First-principles data

formula & symmetry & case & theory & mass-weighted displacement ΔQ between charge states +1 and 0 [amu^½ Å] & ΔR_max between charge states +1 and 0 [angstrom] \\
\hline
alpha-Al2O3 & R-3c, #167 & Be(Al) defect, spin magnetic moments of 2 and 1 μB in charge states +1 and 0, respectively & DD-r²SCAN & 1.59 & 0.16 \\